Computed values

We ran DFT (PBEsol) on a rhenium self-interstitial in Re$_{2}$Al (I4/mmm, tetragonal) (remark: not checked against measurements) and found that its E$_{f}$,eff (300 °C, stoichiometric composition) is 8.19 eV.
We ran RPBE on the Ni vacancy on the Ni/Si-terminated (111) surface of L1_2 Ni$_{3}$Si (ideal truncation of the bulk crystal) (remark: not checked against measurements; uses lower magnetic states in which it wasn't relaxed) and found that its effective formation energy with chemical potentials set by the stoichiometric bulk crystal at 300 °C is 0.75 eV.
We ran RPBE on a single Ti adatom on the Si/Ti-terminated surface of the FeB-type TiSi(101) slab (bulk-truncated surface, most stable termination) (remark: not checked against measurements; uses lower magnetic states in which it wasn't relaxed) and found that its effective formation energy with chemical potentials set by the stoichiometric bulk crystal at 300 °C is 0.61 eV.
When interstitial Al in HfAl (Cmcm) is calculated with DFT (PBEsol) (remark: not checked against measurements), the E$_{f}$,eff (300 °C, stoichiometric composition) is 3.09 eV.